Within DFT-HSE06, Ca at the Ga position adjacent to In at the Ga position in beta-gallium oxide (charge 0, spin 1/2, on the Ga site with 6 O at a mean 2.00 Å and the Ga site with 6 O at a mean 2.00 Å, about C1 symmetry, nucleus: In with 6 O at 2.08 to 2.21 Å, part of the defect, 5.03 Å from the atom with the most spin) is found to have an e²Qq/h of ¹¹⁵In of 138 MHz, an EFG asymmetry (Vxx − Vyy)/Vzz of 0.34 and a Voronoi spin population of the atom of 0.000 electrons. Within DFT-PBEsol, wurtzite ZnO in which Li replaces 4.17% of the cations and 2.08% of the O sites are left vacant for charge compensation (stress-free, one quasi-random Zn46Li2O47 cell) (remark: the same calculation in r2SCAN+rVV10 missed its lab check) is found to have an ion-clamped dielectric constant perpendicular to c of 5.11 and a high-frequency dielectric constant parallel to the c axis of 5.13. Ca on Ga's site next to Fe on Ga's site in wurtzite GaN (space group P63mc) (in its lowest form at each charge) was studied in DFT-HSE06 (remark: not checked against measurements), where its defect relaxation volume in charge state +1 at EF = E_VBM equals 11.4 Å³, its relaxation volume in charge state +1 with the Fermi level at the conduction band minimum equals 17.5 Å³, its biaxial strain coefficient of the formation energy ((001) plane, tensile strain positive) in charge state +1, Fermi energy at the valence-band maximum equals -297 meV/%, its lowest slope of formation energy vs. tensile strain among defect orientations, uniaxial stress along [100], charge +1, Fermi level at the valence band maximum equals -108 meV/% and its formation energy change per unit tensile strain under [100] uniaxial stress, highest value over orientations, q = +1, EF at the valence band maximum equals -97 meV/%. An O atom (bonded to 4 In; 2.80 Å from the defect) at interstitial H (charge +1; as a hydroxyl; nearest metals Zn at 2.4 Å, In at 2.7 Å, In at 2.7 Å, Zn at 2.9 Å and Zn at 3.0 Å) in amorphous In-Ga-Zn-O (In:Ga:Zn = 2:1:3) was studied in HSE06 on r2SCAN geometries (remark: such values missed their lab check; a learned potential made the glass; the sign means little, as η is near 1), where its ¹⁷O quadrupole coupling C_Q (eQV_zz/h) equals -3.62 MHz. Within HISS, O-deficient site (V_O) with added Cl close to the a-HfO2/a-SiO2 interface (2.7 Å into the amorphous HfO2 from interface 1) (remark: one site in one model; a metastable level in HSE06; the glass itself may hold the carrier; the same calculation in HSE06 missed its lab check) is found to have a trap energy ET − EV for the +2/+1 transition, with respect to the a-HfO2 valence band of 0.94 eV, a trap energy ET − EV for the -1/-2 transition, with respect to the a-HfO2 valence band of 5.86 eV and a trap energy ET − EV for the -2/-3 transition, with respect to the a-HfO2 valence band of 5.82 eV. Within r2SCAN molecular dynamics, the Sb PKA in gallium antimonide (GaSb) (space group No. 216) (bonded to 4 Ga, 144-atom cell at 0 K, kicked along [0.17 -1 0.01], 48° from pointing at a bonded neighbour, on a line that passes 1.8 Å from the Ga atom 4.8 Å ahead) (remark: not checked against measurements) is found to have a stored energy of the relaxed damage for a recoil energy of 15.7 eV of 1.41 eV, a stored energy of the relaxed damage for a recoil energy of 17.2 eV of 3.03 eV, a stored energy of the relaxed damage for a recoil energy of 18.8 eV of 6.35 eV and a stored energy of the relaxed damage for a recoil energy of 20.6 eV of 6.47 eV. ZnSe (F-43m) with Al on 3.12% of the Zn sites (6.9×10²⁰ cm⁻³) (periodic array of neutral dopants, at the undoped r2SCAN lattice, no spin-orbit coupling) was studied in LAK on r2SCAN geometries (remark: the same calculation in HSE06 missed its lab check), where its ΔEBM (pristine host, rigid-band model, equal electron density) equals 1.198 eV, its electron optical mass (pristine host, rigid-band model, same carrier concentration) equals 0.399 mₑ and its bare plasma energy for the same number of electrons in the rigid bands of the undoped host equals 1.54 eV. Ni(dmap)2 adsorbed on Al/Ni-terminated NiAl(110) precovered with 21.9 Ni per nm² (1.64 nm² cell, dmap: 1-dimethylamino-2-propoxide) was studied in optB88-vdW//rev-vdW-DF2 (remark: the same calculation in rev-vdW-DF2 missed its lab check on clean surfaces; it binds differently on the clean surface), where its weakening of adsorption relative to the clean surface (positive if weaker) equals -0.69 eV.